Simulation summary

## zinc blende ZnO with Co on 8.33% of the cation sites, stress-free, one quasi-random Zn44Co4O48 cell
r²SCAN+rVV10 results
remark: an electronic state is unsure
mean Bader charge of Zn: 1.28 e
mean Bader charge of Co: 1.27 e
mean Bader charge of O: -1.28 e

## layered hexagonal (held flat) ZnO with Co on 16.7% of the cation sites, stress-free, one quasi-random Zn40Co8O48 cell
r²SCAN+rVV10 results
mean Bader charge of Zn: 1.31 e
mean Bader charge of Co: 1.30 e
mean Bader charge of O: -1.31 e

## (Zn, Mo)-codoped t-ZrO2 (P42/nmc) with dopants on 6.25% and 6.25% of cation sites, respectively, unstressed, disorder represented by a single Zr28Zn2Mo2O64 quasirandom cell
r²SCAN+rVV10 results
remark: the tetragonal cell is distorted, and is tetragonal only on average
mean Bader charge of Zn: 1.40 e
mean Bader charge of Zr: 2.69 e
mean Bader charge of Mo: 2.82 e
mean Bader charge of O: -1.31 e

## ZnS in the NaCl (B1) structure containing 25% calcium on the metal sites, unstressed, disorder represented by a single Zn36Ca12S48 quasirandom cell
r²SCAN+rVV10 results
mean Bader charge of Zn: 1.00 e
mean Bader charge of Ca: 1.50 e
mean Bader charge of S: -1.12 e

## ZnO in the flat-layer P6_3/mmc-type hexagonal structure (planarity imposed), with Na on 8.33% and Al on 8.33% of cation sites, unstressed, disorder represented by a single Zn40Na4Al4O48 quasirandom cell
r²SCAN+rVV10 results
mean Bader charge of Zn: 1.31 e
mean Bader charge of Na: 0.85 e
mean Bader charge of Al: 2.58 e
mean Bader charge of O: -1.37 e

## zinc blende ZnO with Mn on 8.33% of the cation sites, stress-free, one quasi-random Zn44Mn4O48 cell
r²SCAN+rVV10 results
mean Bader charge of Zn: 1.28 e
mean Bader charge of Mn: 1.44 e
mean Bader charge of O: -1.29 e

## ZnO in the NaCl (B1) structure containing 16.7% calcium on the metal sites, unstressed, disorder represented by a single Zn40Ca8O48 quasirandom cell
r²SCAN+rVV10 results
mean Bader charge of Zn: 1.31 e
mean Bader charge of Ca: 1.52 e
mean Bader charge of O: -1.35 e

## ZnO in the flat-layer P6_3/mmc-type hexagonal structure (planarity imposed), with Li on 4.17% and Y on 4.17% of cation sites, unstressed, disorder represented by a single Zn44Li2Y2O48 quasirandom cell
r²SCAN+rVV10 results
mean Bader charge of Zn: 1.30 e
mean Bader charge of Li: 0.90 e
mean Bader charge of Y: 2.16 e
mean Bader charge of O: -1.32 e